First-principles data

## subsurface N migration toward the (111) surface of Rh, 1.8 N atoms/nm², from the most stable subsurface site within 2.15 Å of the surface to the most stable surface site
BEEF-vdW + harmonic transition-state theory on rescaled rev-vdW-DF2 geometries and vibrations results
decadic logarithm of the 200 °C rate coefficient in s⁻¹: 12.2
decadic logarithm of the 300 °C rate coefficient in s⁻¹: 12.4
decadic logarithm of the 400 °C rate coefficient in s⁻¹: 12.5

## subsurface C migration toward the (111) surface of Ir, 1.7 C atoms/nm², from the lowest-energy site at a depth of 2.15–4.3 Å to the lowest-energy site within 2.15 Å below the surface
rev-vdW-DF2 + harmonic transition-state theory results
decadic logarithm of the 200 °C rate coefficient in s⁻¹: -12.0
decadic logarithm of the 300 °C rate coefficient in s⁻¹: -7.6
decadic logarithm of the 400 °C rate coefficient in s⁻¹: -4.6

## amorphous InGaZnO4, reaction Ga-O + H2 → Ga-H + H-O of one molecule with one Ga-O bond, at one 2.13 Å bond picked for a low transition state, with the attacked Ga bonded to 5 O, and the leaving O to 2 Zn, 1 In and 1 Ga at angles of 93°, 121° and 129° to the bond
transition-state theory on r2SCAN+rVV10 results
remark: not checked against measurements; a learned potential made the glass; the search is unsure in glasses with a metal; reducing the cations instead may be far more favourable; no tunnelling or back reaction
log10 rate coefficient (s⁻¹, molecule already at the bond, 400 °C): 9.3
log₁₀ k_eff (effective rate per bond in s⁻¹, equilibrium with 1 bar gas, 400 °C): -1.5
log10 rate coefficient (s⁻¹, molecule already at the bond, 900 °C): 10.6
log₁₀ k_eff (effective rate per bond in s⁻¹, equilibrium with 1 bar gas, 900 °C): 1.9

## amorphous La2Si2O7, reaction La-O + H2O → La-OH + H-O of one molecule with one La-O bond, at one 2.51 Å bond picked as typical, with the attacked La bonded to 7 O, and the leaving O to 1 Si and 2 La at angles of 97° and 136° to the bond
transition-state theory on r2SCAN+rVV10 results
remark: not checked against measurements; a learned potential made the glass; other bonds change too; the search is unsure in glasses with a metal; no tunnelling or back reaction
log10 rate coefficient (s⁻¹, molecule already at the bond, 400 °C): 9.2
log₁₀ k_eff (effective rate per bond in s⁻¹, equilibrium with 1 bar gas, 400 °C): 2.7
log10 rate coefficient (s⁻¹, molecule already at the bond, 900 °C): 11.2
log₁₀ k_eff (effective rate per bond in s⁻¹, equilibrium with 1 bar gas, 900 °C): 3.9

## subsurface H migration toward the (110) surface of Cu, hydrogen at 1.8 atoms/nm², resurfacing from the most favorable site at most 2.15 Å deep to the most favorable surface site, quantum tunneling not included
rev-vdW-DF2 + harmonic transition-state theory results
decadic logarithm of the 200 °C rate coefficient in s⁻¹: 8.6
decadic logarithm of the 300 °C rate coefficient in s⁻¹: 9.3
decadic logarithm of the 400 °C rate coefficient in s⁻¹: 9.9

## densified SiO₂ glass, reaction Si-O + HF → Si-F + H-O of one molecule with one Si-O bond, single site chosen for a low-energy product: bond length 1.64 Å, Si under attack with 4 O neighbors, departing O with 2 Si neighbors and a bond angle of 123°
transition-state theory on r2SCAN+rVV10 results
remark: not checked against measurements; the glass is a bond-switching model; may be several orders of magnitude too high; a higher saddle may lie on the way; no tunnelling or back reaction
log10 rate coefficient (s⁻¹, molecule already at the bond, 25 °C): 5.6
log₁₀ k_eff (effective rate per bond in s⁻¹, equilibrium with 1 bar gas, 25 °C): -2.9

## indiffusion of atomic hydrogen at the aluminum/rhodium-terminated RhAl(110) surface, θ_H = 1.3 atoms/nm², lowest subsurface minimum ≤ 2.15 Å deep → lowest minimum 2.15–4.3 Å deep, tunneling excluded
rev-vdW-DF2 + harmonic transition-state theory results
remark: not checked against measurements
decadic logarithm of the 200 °C rate coefficient in s⁻¹: 6.5
decadic logarithm of the 300 °C rate coefficient in s⁻¹: 7.7
decadic logarithm of the 400 °C rate coefficient in s⁻¹: 8.5

## gas-phase reaction SiCl3OCH(CH2N(CH3)2)(CH3) → CH3N(CH3)CH2CHCH2 + SiCl3OH
transition-state theory on r2SCAN-D4//PBE0-D3(BJ) with Lindemann falloff results
remark: the same calculation in ωB97M-V missed its lab check on main-group rates
lg(k/s⁻¹) at 300 °C in 100 Pa of N₂: -5.5

## inward boron diffusion at CoSi₂(111) (Si-terminated), boron at 2.0 atoms per nm², moving from its lowest energy minimum at depths up to 2.58 Å to its lowest at depths of 2.58 to 5.16 Å
rev-vdW-DF2 + harmonic transition-state theory results
remark: not checked against measurements; the thin clean slab is slightly more stable with its upper planes slid; metastable, as a structure with a displaced host atom lies over 1 eV lower
decadic logarithm of the 200 °C rate coefficient in s⁻¹: 7.9
decadic logarithm of the 300 °C rate coefficient in s⁻¹: 8.9
decadic logarithm of the 400 °C rate coefficient in s⁻¹: 9.5

## gas-phase reaction Al(EtCp) → Al(CH3) + cyclo[C(CH2)CHCHCHCH]
transition-state theory on ωB97M-V//PBE0-D3(BJ) with Lindemann falloff results
remark: this method missed its lab check on main-group rates
lg(k/s⁻¹) at 300 °C in 100 Pa of N₂: -11.8

## O diffusion into the Si-terminated C54-TiSi₂(111) surface, axes a < b < c, 1.5 O atoms/nm², from its most stable site on the surface to that up to 2.15 Å deep
RPBE + harmonic transition-state theory on rescaled rev-vdW-DF2 geometries and vibrations results
remark: not checked against measurements; the clean surface is partly reconstructed
decadic logarithm of the 200 °C rate coefficient in s⁻¹: -9.2
decadic logarithm of the 300 °C rate coefficient in s⁻¹: -5.4
decadic logarithm of the 400 °C rate coefficient in s⁻¹: -2.7

## the gas-phase reaction Cu(dmap)2 → Cu(CH3N(CH2)CH2CH(CH3)O) + Hdmap, Hdmap: 1-dimethylamino-2-propanol, dmap: 1-dimethylamino-2-propoxide
transition-state theory on PBE0-D3(BJ) with Lindemann falloff results
remark: the same calculation in ωB97M-V missed its lab check on main-group rates; the saddle lies below the separated products
lg(k/s⁻¹) at 300 °C in 100 Pa of N₂: -4.1